First-principles data

compound	case	method	remark	rate coefficient for ionization by electron impact (Maxwell–Boltzmann distribution, k_BT_e = 2 eV) [m³/s]	rate coefficient for ionization by electron impact (Maxwell–Boltzmann distribution, k_BT_e = 3 eV) [m³/s]	rate coefficient for ionization by electron impact (Maxwell–Boltzmann distribution, k_BT_e = 5 eV) [m³/s]	rate coefficient for ionization by electron impact (Maxwell–Boltzmann distribution, k_BT_e = 10 eV) [m³/s]
gaseous ZrMe3	name: trimethylzirconium	binary-encounter-Bethe (BEB) theory on Hartree-Fock orbitals with an ωB97M-V threshold	not checked against measurements; Hartree-Fock's electronic state may differ from DFT's	1.1e-15	5.6e-15	2.7e-14	1.2e-13
gaseous Mo(NMe2)2	name: bis(dimethylamido)molybdenum	binary-encounter-Bethe (BEB) theory on Hartree-Fock orbitals with an ωB97M-V threshold	not checked against measurements; Hartree-Fock's electronic state may differ from DFT's	1.2e-15	6.6e-15	3.4e-14	1.6e-13
gaseous In(O2CH)3	name: tris(formato)indium	binary-encounter-Bethe (BEB) theory on Hartree-Fock orbitals with an ωB97M-V threshold	not checked against measurements	1.7e-16	1.7e-15	1.4e-14	8.5e-14
gaseous Mo(C4H6)(CO)4	name: (butadiene)tetracarbonylmolybdenum	binary-encounter-Bethe (BEB) theory on Hartree-Fock orbitals with an ωB97M-V threshold	not checked against measurements; Hartree-Fock's electronic state may differ from DFT's	1.1e-15	6.5e-15	3.4e-14	1.6e-13
gaseous BH(CO)	name: carbonylhydridoboron	binary-encounter-Bethe (BEB) theory on Hartree-Fock orbitals with an ωB97M-V threshold	not checked against measurements	1.7e-16	1.2e-15	6.8e-15	3.4e-14
gaseous Ru(acac)(CO)	name: (acetylacetonato)(carbonyl)ruthenium	binary-encounter-Bethe (BEB) theory on Hartree-Fock orbitals with an ωB97M-V threshold	not checked against measurements; Hartree-Fock's electronic state may differ from DFT's	6.7e-16	4.6e-15	2.7e-14	1.4e-13
gaseous PtI	name: platinum monoiodide	binary-encounter-Bethe (BEB) theory on Hartree-Fock orbitals with an ωB97M-V threshold	not checked against measurements; its ionization threshold is unsure; Hartree-Fock's electronic state may differ from DFT's	8.9e-16	5.5e-15	2.7e-14	1.1e-13
gaseous SiHMe3	name: trimethylsilane	binary-encounter-Bethe (BEB) theory on Hartree-Fock orbitals with an ωB97M-V threshold	not checked against measurements	2.3e-16	2.1e-15	1.6e-14	8.6e-14